Simulation summary

interstitial F at the metastable form of the coincidence interface of Al-terminated θ-CuAl2(001) with N-terminated WC-type TaN(0001), one impurity atom per 1.08 nm², near-coincidence match of 3:15 surface cells, in-plane rotation 15°, misfit accommodated by straining TaN 0.1% and -3.7%
functional: r2SCAN meta-GGA
remark: not checked against measurements; an idealized interface, with no sites tried inside the TaN; the clean interface may be only metastable; a lower structure may exist
minimum segregation energy over all sites, referenced to an interstitial site in bulk CuAl2 (negative = attractive): -0.91 eV

interstitial B at the Σ5 (310)[001] symmetric tilt grain boundary in θ-CuAl2, solute in its most stable interstitial site, area per solute 0.91 nm²
functional: r2SCAN meta-GGA
remark: not checked against measurements
ΔE for moving the solute from an interstitial site in bulk CuAl2 to the segregation site (negative = downhill): -0.31 eV